First-principles data

r²SCAN+rVV10 run on amorphous SiO2 surface with an OH density of 4.1 nm⁻², reaction O-[C6H15Si]* + MoCl5 → O-MoCl4* + [C6H15Si]Cl at a full inhibitor layer of (tert-butyl)(dimethylamino)dimethylsilane (bound by SiMe2(tBu)(NMe2) + H* → SiC6H15* + C2H7N; 2.1 per nm²), in-plane cell area 1.45 nm² (remark: one patch of a glass that a learned potential made; the slab has a lower form) finished: reacting Si-Cl distance at the transition state = 2.90 Å, reacting Mo-O distance at the transition state = 2.35 Å, reacting Si-O distance at the transition state = 2.18 Å, reacting Mo-Cl distance at the transition state = 2.32 Å
ωB97X-D3(BJ) run on gaseous NiO(OH)⁺, quintet, cation of: hydroxooxonickel (remark: a ground state's spin is unsure) finished: zero-point energy = 0.341 eV
r²SCAN+rVV10 run on free-standing ZrO2 slab (parent phase: tetragonal P42/nmc, orientation: (100), cation layers: 8), Miller indices refer to a 3.6 × 3.6 × 5.2 Å cell, 1 O per 37 Å² cell on each surface replaced by 2 Cl each (remark: not checked against measurements) finished: change from the bulk in the spacing between cation layers 1 and 2 (counted from the surface, mean of both faces) = -13.1 %, change from the bulk in the spacing between cation layers 2 and 3 (counted from the surface, mean of both faces) = 7.8 %, change from the bulk in the spacing between cation layers 3 and 4 (counted from the surface, mean of both faces) = -2.6 %, change from the bulk in the spacing between cation layers 4 and 5 (counted from the surface, mean of both faces) = 2.2 %
rev-vdW-DF2 run on otherwise H-saturated Si(110) surface, band of the symmetric Si-Cl stretch of Cl bonded to Si (mixed with the Si-Si stretch of SiH bonded to two Cl and Si; one mode per cell) at the reacting site after the step SiH2Cl2(g) → SiHCl2* + H* (at two bonded surface atoms (bare Si and bare Si)), 1.3 nm² per periodic cell (remark: the product may have lower forms) finished: harmonic wavenumber = 506 cm-1
rev-vdW-DF2 run on chlorinated α-Al2O3(0001), with 5.1 terminal Cl and 5.1 bridging OH per nm², band of the O-H stretch of OH bonded to three Al (7 modes per cell), 1.4 nm² cell (remark: not checked against measurements) finished: infrared intensity (per cell, field normal to the surface) = 150 km/mol
CCSD(T)//ωB97X-D3(BJ) run on ReS + S⁺ + 2e⁻ channel in the electron ionization of gas-phase ReS2 (remark: not checked against measurements; a large triples correction; a ground state's spin is unsure) finished: thermochemical threshold energy at 0 K = 15.32 eV
r2SCAN run on RhSi (P213) (remark: not checked against measurements) finished: Schottky defect formation energy per formula unit (defects far apart) = 2.27 eV, antisite pair formation energy (defects far apart) = 5.84 eV, Rh Frenkel pair formation energy (defects far apart) = 5.25 eV, Si Frenkel pair formation energy (defects far apart) = 6.68 eV
r²SCAN on HSE06 geometries run on monoclinic HfO2 (P21/c), Na on Hf's site, charge -2, spin 1/2, about C1 symmetry, nucleus: Hf with 7 O at 1.98 to 2.28 Å, 4.68 Å from the atom with the most spin (remark: this charge is never the stable one; the isotropic part lacks core polarization) finished: isotropic ¹⁷⁷Hf hyperfine coupling a = 2.58 MHz, axial ¹⁷⁷Hf hyperfine coupling b (A∥ = a + 2b) = 0.37 MHz
r²SCAN+rVV10 run on atomic O adsorbed on hydroxylated β-Ga2O3(010), with 5.8 terminal OH and 5.8 bridging OH per nm², areal density of adsorbates: 0.73 nm⁻² (remark: at best metastable, as a reacted form is lower in r2SCAN+rVV10; a bond of the surface opens) finished: shortest bond from adsorbate O to surface Ga = 1.88 Å, shortest bond from adsorbate O to surface O = 1.49 Å
r2SCAN run on amorphous mixed oxide of indium, gallium and zinc in the atomic proportions 4:1:1, In atom (bonded to 6 O; 2.63 Å from the defect) at interstitial H (charge -1; as a hydroxyl; nearest metals Ga at 2.5 Å, In at 2.6 Å, In at 2.7 Å, Ga at 2.8 Å and In at 3.1 Å) (remark: not checked against measurements; a learned potential made the glass; metals trap two of the electrons, and in HSE06 such forms are almost never as stable as charge +1; includes a lasting rearrangement of the glass; without the cell's charged background, about 0.2 eV higher per unit of positive charge; with the core hole its sign may differ) finished: initial-state In 1s binding-energy shift (relative to its element's mean in the defect-free film) = -0.43 eV, initial-state In 1s binding-energy shift (relative to the same atom without the defect) = -0.02 eV
r²SCAN+rVV10 run on freestanding Hf0.5Zr0.5O2 membrane with (100) faces and 7 cation layers, derived from the polar oIII polymorph (Pca2_1), P ∥ c, alternating Hf/Zr planes, unpassivated (remark: not checked against measurements) finished: surface stress along the cell's 5.04 Å edge (positive if tensile) = 1.14 N/m, surface stress perpendicular to the cell's 5.04 Å edge (positive if tensile) = 0.98 N/m, magnitude of the shear surface stress along the cell's 5.04 Å edge = 0.21 N/m
rev-vdW-DF2//r²SCAN+rVV10 run on clean Cu(111), reaction C2H3O2* → CH3* + CO2 at a full inhibitor layer of acetic acid (bound by AcOH → C2H3O2* + ½ H2; 6.7 per nm²), in-plane cell area 1.48 nm² (remark: r2SCAN+rVV10 missed its lab check on layers' densities and losses; a surface atom is also pulled from its site) finished: activation barrier = 2.46 eV
HSE06 on r²SCAN geometries run on amorphous InGaZnO4, O atom (bonded to 2 In and 1 Ga; 3.14 Å from the defect) at an O vacancy holding two H (charge 0; as two H on metals; the missing O was bonded to 2 In and 1 Zn; nearest metals In at 2.0 Å, In at 2.4 Å, Zn at 3.2 Å, Ga at 3.3 Å and Ga at 3.6 Å) (remark: such values missed their lab check; a learned potential made the glass) finished: quadrupole coupling C_Q of ¹⁷O = 4.55 MHz
DD-PBE0 on r²SCAN+rVV10 geometries run on perovskite modification of KNbO3, (001) film at +2% biaxial strain, space group Amm2 (remark: not checked against measurements) finished: calculated band gap = 3.8 eV
r²SCAN+rVV10 run on a 5-atom Ir cluster on monolayer WSe2, lowest form found, unreacted with the surface (remark: this method missed its lab check; rests on an intact structure that is metastable against reacting with the surface) finished: energy to split into adsorbed clusters of 3 and 2 atoms = 4.48 eV
r²SCAN+rVV10//rev-vdW-DF2 run on MoCp2Cl adsorbed on Mo(110) (remark: the same calculation in rev-vdW-DF2 missed its lab check; some starts fell apart, so it may be short-lived) finished: formation energy (against Mo(s), CH4(g), HCl(g) and H2(g)) = 7.39 eV